formula & symmetry & system & method & remark & result & experiment \\
\hline
(100) cubic Mo$_{3}$Zn surface & Pm$\bar{3}$n & - & r²SCAN & - & surface energy 2.81 J/m² & - \\
ZnTeO3 & Pnma & - & r2SCAN+rVV10 & - & shear modulus 51 GPa; Young's modulus 130 GPa & - \\
cubic BaLaPt$_{4}$ & F$\bar{4}$3m & - & r²SCAN & - & shear modulus 45 GPa; Young's modulus 122 GPa & - \\
trigonal Al$_{2}$TiSe$_{4}$ & P$\bar{3}$m1 & - & r2SCAN+rVV10 & the magnetic order is undecided & largest atomic moment 1.32 μB; magnetisation 0.00 T; size of the spin polarisation at Fermi level 0.00 % & - \\
RhPt5Ge2 & Cm & - & DFT-LDA & - & formation energy -0.35 eV per atom & - \\
tetragonal RbInTe$_{2}$ & I4/mcm & - & r2SCAN+rVV10 & - & volume 35.9 Å³ per atom & - \\
SnO(SeO4) & C2/c & - & r2SCAN+rVV10, averaged at 300 K & - & mean hole mass 5.21 mₑ & - \\
triclinic Al$_{2}$Ge$_{5}$O$_{13}$ & P$\bar{1}$ & - & r2SCAN+rVV10 & - & formation energy -2.24 eV per atom & - \\
rhombohedral LaAcP$_{2}$ & R$\bar{3}$m & - & r²SCAN & - & calculated band gap 0.24 eV & - \\
(001) tetragonal CeMnGe surface & P4/nmm & slab: large & r²SCAN & - & adsorption energy of H by r2SCAN -0.42 eV; adsorption energy of N by r2SCAN -0.78 eV; adsorption energy of H less that of N by r2SCAN 0.36 eV & - \\
monoclinic BiSnI$_{5}$ & C2/m & - & r2SCAN+rVV10 & - & formation energy -0.51 eV per atom & - \\
tetragonal CaLa$_{2}$Co$_{2}$ThO$_{8}$ & P4/mmm & - & HSE & - & formation energy -2.92 eV per atom & - \\
triclinic Sr$_{7}$Sc$_{16}$CrSe$_{32}$ & P$\bar{1}$ & - & HSEsol & - & calculated band gap 1.47 eV & - \\
Cs2Rb6K4Na2Si4Te3F24 & R-3m & - & r²SCAN & - & density 3.23 g/cm³; energy above competing phases 31 meV/atom; cohesive energy 4.24 eV/atom & - \\
NaBa2Sr2SiS4 & P-4 & neutral S vacancy & r²SCAN & - & change of the net moment by a vacancy 0.00 μB & - \\
P2O5 & Fdd2 & - & r²SCAN & - & bulk modulus 43 GPa & P2O5 (amorphous): bulk modulus = 25.3 GPa \\
(0001) hexagonal Ta$_{2}$NbC$_{2}$S surface & P6$_{3}$/mmc & - & r²SCAN & - & adsorption energy of whole H2O in r2SCAN -1.48 eV & - \\
cubic KPO$_{3}$ & P2$_{1}$3 & face: (1 0 0) & r²SCAN & - & surface energy of the lowest termination of (100) 0.35 J/m² & - \\
tetragonal LaYRu$_{4}$Si$_{4}$ & P4/mmm & - & r²SCAN & - & formation energy -0.95 eV per atom & - \\
(10$\bar{1}$1) rhombohedral La$_{2}$Pd$_{6}$B surface & R$\bar{3}$m & slab: large & RPBE & - & adsorption energy of C by RPBE 2.93 eV; adsorption energy of CH3 by RPBE 1.06 eV; adsorption energy of C less that of CH3 by RPBE 1.87 eV & - \\
Hf13TaAs14 & P63 & - & r²SCAN & - & net magnetic moment 0.00 μB per atom & - \\
AgNb2F12 & P-1 & start: HSE06 & DFT (HSE06) & - & band gap of the HSE06 run from which G0W0 starts 3.25 eV & - \\
triclinic KAlAs$_{2}$S$_{5}$ & P1 & - & r²SCAN & - & net magnetic moment 0.00 μB per atom & - \\
monoclinic Cs$_{6}$RhPd$_{23}$Te$_{12}$ & Cm & - & r²SCAN & - & net magnetic moment 0.00 μB per atom & - \\